ωB97X-D3(BJ) gives gaseous Mo(NtBu)2Me2⁻ (doublet, anion of: bis(tert-butylimido)dimethylmolybdenum) a charge on the Mo atom from Hirshfeld population analysis (HPA) of 0.59 e, a Hirshfeld charge on each tert-butylimido ligand of -0.48 e, a net charge on each methyl ligand from Hirshfeld population analysis of -0.32 e, a Hirshfeld spin on Mo of 0.85, a Hirshfeld spin population on each tert-butylimido ligand of 0.01 and a Hirshfeld spin on each CH₃ ligand of 0.06. r²SCAN + T-matrix and Boltzmann transport gives fluorine at the phosphorus position in zinc-blende AlP (F-43m, No. 216) (uncharged, F shifted off its lattice site, akin to an interstitial next to a vacancy, 1E20 defects per cm³) (remark: this method missed its lab check) a lattice thermal conductivity κL at 200 K of 60.0 W/m·K, a lattice thermal conductivity κL at 400 K of 34.6 W/m·K and a lattice thermal conductivity κL at 600 K of 25.4 W/m·K. r²SCAN gives a vacancy of O next to interstitial H in InGaZnO4 (P2/m) (Ga and Zn ordered in rows, charge +1, Cs symmetry, atom: the defect's H, with 1 Ga and 2 Zn as neighbours) an Einstein frequency along the stiffest axis (all other atoms fixed) of 1156 cm^-1, a ν̃_E (intermediate-stiffness axis, all other atoms fixed) of 914 cm^-1 and an Einstein wavenumber along the softest principal axis (all other atoms fixed) of 819 cm^-1. PBEsol ΔSCF on r²SCAN+rVV10 geometries gives a C atom (bonded to 3 H and C) of intact adsorbed BuOH on dehydrated amorphous SiO2 with strained, exposed Si sites and 1.4 free OH/nm² (coverage 0.69 × 10¹⁴ cm⁻²) (remark: not checked against measurements; one small patch, and a learned potential made the glass; the surface is metastable, as it has a lower form) a core-level C 1s binding-energy shift (relative to C bonded to 3 H and C in gaseous BuOH) of 0.05 eV. HISS predicts that the Cl_O defect in a-In-Ga-Zn-O with a cation ratio of In:Ga:Zn = 1:1:2 (averaged across sites) (remark: a learned potential made the glass; not checked against measurements; some of its traps are shallow in r2SCAN, and may ionise in a larger cell) has a charge-state transition level (-/+) under the CBM of -0.59 eV. PBE0-D3(BJ)//ωB97X-D3(BJ) gives dissociative electron capture by gaseous ReO2(OH) to give ReO(OH) + O⁻ (remark: not checked against measurements) a thermodynamic threshold energy at 0 K of 5.45 eV. r²SCAN+rVV10 gives the etch step (*N)2SiF2 + H2S(g) → (*N)SiF2(SH) + *NH (H2S breaking the Si-N back bond; once the site has reacted with 1 HF; the site also has a dative bond to *NH2) on β-Si3N4(0001) with 6.0 NH2 and 6.0 NH per nm² (1.50 nm² cell) a ZPE correction to the activation energy from the adsorbed state of -0.04 eV, a zero-point energy correction to the TS energy with respect to the isolated reactants of 0.01 eV, a zero-point vibrational energy (ZPVE) correction to the pre-reaction adsorption energy of 0.05 eV and a zero-point energy correction to the reaction energy relative to the separated reactants of 0.14 eV. LDA on r²SCAN+rVV10 geometries gives a slab model of the orthorhombic Pca21 HfO2 (110) surface (free-standing, 8 cation layers) (P ∥ c, 3 × (O → 2 F) per face, 36 Å² cell) (remark: not checked against measurements) an energy of the parent bulk crystal relative to the bulk monoclinic (P21/c) phase of 48.6 meV per cation. HSE06 ΔSCF on r²SCAN geometries predicts that substitutional arsenic neighboring a fluorine interstitial defect in Si (charge 0, atom: As with 4 Si at 2.41 to 2.63 Å, part of the defect) (remark: such values missed their lab check; one k-point can split like atoms by about 0.3 eV) has a ΔEB(As 3d) relative to As_Si (q = +1) of -0.74 eV. PBEsol + Boltzmann transport with a constant mean free path predicts that TiCr2 (Fd-3m) (r2SCAN structure) (remark: not checked against measurements) has a transverse orbital magnetoresistance Δρ/ρ at Bλ = 100 T nm (averaged over three axes) of 0.62 %, a transverse orbital magnetoresistance Δρ/ρ at Bλ = 1000 T nm (averaged over three axes) of 24 %, a longitudinal orbital magnetoresistance Δρ/ρ at Bℓ = 100 T nm, averaged over three axes of 0.097 % and a longitudinal orbital magnetoresistance Δρ/ρ at Bℓ = 1000 T nm, averaged over three axes of 3.9 %. PBE0-D3(BJ) gives gaseous Al(iPr-amd)I2 (iPr-amd: N,N'-diisopropylacetamidinate) an Al-L bond length (L = N donor atom, central Al) of 1.893 angstrom, an Al-L bond length (L = I donor atom, central Al) of 2.496 angstrom, a net atomic charge of the central Al (IAO analysis) of 0.74 e and a q(Al) from Bader analysis, central atom of 2.34 e. r²SCAN + T-matrix and Boltzmann transport predicts that gold at the silicon position in 4H-SiC (4H, Si(h) site, neutral charge state, 3 unpaired electrons, defect concentration 1×10²⁰ cm⁻³, directionally averaged) (remark: this method missed its lab check; leaves out scattering by the defect's spin or reorientation) has a phonon thermal conductivity at 300 K with mean free paths limited to 20 nm by boundary scattering of 25.5 W/m·K, a phonon thermal conductivity at 300 K with mean free paths limited to 100 nm by boundary scattering of 55.8 W/m·K and a phonon thermal conductivity at 300 K with mean free paths limited to 1000 nm by boundary scattering of 88.9 W/m·K. PBEsol on r²SCAN geometries gives one Al atom incorporated in the a-SiC:H network with 42% H (defect charge +3, EF at mid-gap, mean over cells (lowest-energy site in each)) (remark: not checked against measurements; the glass is a bond-switching model; charge or spin leaves the guest in some cells) an E_sol vs. bulk Al of 5.17 eV and an E_sol vs. isolated Al atom of 1.36 eV. ωB97M-V/C-PCM//B3LYP-D4 gives NH4⁺-assisted Ge–Si cleavage by aqueous HF2⁻ in the Ge(SiH3)(OH)2-SiH3 model of SiGe (associative route in 1 M pre-associated etchant with 3 extra explicit solvent waters) (remark: this method missed its lab check) a relative Gibbs energy of the pre-reactive complex (25 °C, separated reactants as zero) of 12.6 kJ/mol, a ΔG of TS1 for Ge-F bond formation at 25 °C with respect to the separate reactants of 50.8 kJ/mol, a Gibbs energy change from the separated reactants to the first intermediate (adduct) at 25 °C of 29.6 kJ/mol, a free energy of the second transition state (Ge–Si bond breaking) relative to the isolated reactants at 25 °C of 129.9 kJ/mol, a Gibbs energy of the 2nd intermediate with respect to the infinitely separated reactants at 25 °C (bond ruptured, new group attached to the centre) of 133.1 kJ/mol and a G_rel of the 3rd TS (H transfer, T = 25 °C, zero at separated reactants) of 130.8 kJ/mol. CCSD(T)//ωB97X-D3(BJ) predicts that the gas-phase ion-pair dissociation e⁻ + LaH2(OH) → LaH(OH)⁺ + H⁻ + e⁻ (remark: not checked against measurements) has a thermodynamic threshold energy at 0 K of 7.37 eV. PBEsol + Boltzmann transport with a constant mean free path gives La3Tl5 (Cmcm, No. 63) (DFT-r2SCAN optimised structure, b0 < a0 < c0) (remark: the same calculation in r2SCAN missed its lab check) a 1/(e·abs(mean RH)) at 295 K of 3.46 ×10²² cm⁻³ and a ratio of Hall mobility to mean free path (in nm) at 295 K of 0.598 cm² V⁻¹ s⁻¹. r²SCAN predicts that osmium at the aluminum position in alpha-Al2O3 (R-3c, No. 167) (total spin moment of 1 μB in the -4 charge state and 2 μB in the -5 charge state, with a metastable structure in the -4 charge state) (remark: one charge is never the lowest (negative U); the same atoms are lower as another defect; an unsure charge correction; such values missed their lab check) has a PL FWHM (0 K, hole capture, initial charge -5) of 0.60 eV. RPBE on rescaled r²SCAN geometries predicts that a free-standing (11-20) nanofilm (thickness 1.78 nm) of MoP (P-6m2, No. 187) (conduction along [1-100] at 300 K, 11 atomic planes thick) (remark: not checked against measurements; functionals differ widely on its moments) has a ballistic conductance per unit width G/W of 8.27 G₀/nm, a ballistic conductance per unit area of 0.358 ×10¹⁵ S/m², a per-area ballistic conductance ratio (G/A)/(G/A)_bulk of 0.599 and a bulk-normalized conductivity (CRTA, same τ as bulk) of 0.264. r²SCAN+rVV10 predicts that w-Al0.75Sc0.25N:Lu with Lu at 4.17% of cation sites (zero stress, one Al34Sc12Lu2N48 special quasirandom structure (SQS)) has an effective coordination number around Al of 4.0, a mean bond length around Al of 1.904 angstrom, an effective coordination number around Sc of 4.0, a mean bond length around Sc of 2.078 angstrom, an effective coordination number around Lu of 4.0 and a mean bond length around Lu of 2.149 angstrom. r²SCAN+rVV10 on rescaled rev-vdW-DF2 geometries gives inward migration of oxygen at the aluminum-terminated θ-CuAl2(001) surface (initial state: most stable surface site, final state: most stable subsurface site down to 2.15 Å, moving atom: the most weakly adsorbed of 7 O per cell (9.6 nm⁻²), others remain adsorbed) (remark: not checked against measurements; the layer reconstructs the surface, and other reconstructions may be lower; a whole plane shifted sideways, so it may depend on the slab's size) a zero-point-exclusive overall barrier height of 0.73 eV. PBEsol on r²SCAN geometries predicts that W_Pd in a-Pd78Cu6Si16 (arithmetic mean over sites) (remark: not checked against measurements; a learned potential made the glass; sites were chosen for an easy hop of the host's atom) has a barrier to jump into a neighbouring Pd vacancy of 0.60 eV. r²SCAN predicts that TaN (P-6m2) (WC-type structure, in shear on (0001) along [2-1-10], other stresses relaxed) has an E_strain at shear strain γ = 1.4% of 1.7 meV per atom, an E_strain at shear strain γ = 3.5% of 10.3 meV per atom, an E_strain at shear strain γ = 7% of 40.6 meV per atom, an E_strain at shear strain γ = 10.5% of 89.3 meV per atom and an E_strain at shear strain γ = 14% of 154.0 meV per atom. PBEsol ΔSCF on r²SCAN+rVV10 geometries gives a Ti atom (in Cl3Ti; bonded to 3 Cl, and to Ru of the surface) of the adsorbed product of the step TiCl4 → TiCl3* + Cl* on bare Ru(0001) slab (coverage 0.99 × 10¹⁴ cm⁻²) (remark: its lab check passed, but had no case like this; its calibration, in a metal, may not carry over; the product may have lower forms; less sure for a transition metal in a compound) a Ti 2p3/2 binding energy (referenced to the Fermi level, calibrated to one measured line) of 454.52 eV. rev-vdW-DF2 gives Si-terminated TaSi2(10-12) with an adlayer of OH (simulation cell of 1.53 nm² in the surface plane) (remark: the surface itself rearranges) a work function Φ at 3.9 nm⁻² of 4.11 eV, a layer-averaged Bader charge of the adsorbates at a surface density of 3.9 nm⁻² of -0.80 e, a work function Φ at 5.9 nm⁻² of 4.06 eV, a layer-averaged Bader charge of the adsorbates at a surface density of 5.9 nm⁻² of -0.81 e, a work function Φ at 7.9 nm⁻² of 3.79 eV and a layer-averaged Bader charge of the adsorbates at a surface density of 7.9 nm⁻² of -0.81 e.